Calculated properties

When PdPt2NiSi4 (Pm, monoclinic) (applied [001]–[100] shear of +1.5%) is calculated with r2SCAN, the mean distance to the nearest neighbour is 2.366 Å, the shortest distance from Pd to its first shell of neighbours is 2.333 Å and the longest distance from Pd to its first shell of neighbours is 2.862 Å.

We ran PBEsol on ScAl3O6 (R-3) (on the lattice of GaAl3O6) and found that its mean distance to the nearest neighbour is 1.842 Å and its mean distance from the Sc site to its 6 nearest neighbours is 2.048 Å.